| formula | symmetry | case | functional | volume [Å3/atom] |
|---|---|---|---|---|
| LuNiFeO₄ | R3m, No. 160 | -2% biaxial strain in the (0001) plane | PET-OMat-S (machine-learned potential) | 12.1 |
| TiGeSi | F222, No. 22 | +1.5% uniaxial strain along [100] | CHGNet 0.3.0 (machine-learned potential) | 15.3 |